* La2TaNb3Ru6 [I4mm]: r²SCAN formation energy from the elements -0.31 eV atom⁻¹
* NiSiGe [F-43m]: optB88-vdW formation energy from the elements -0.15 eV atom⁻¹
* ZrPdNiGa [F-43m]: HSE06 formation energy from the elements -0.70 eV atom⁻¹
* Ti2NiAl3 [R-3m]: HSE06 formation energy from the elements -0.50 eV atom⁻¹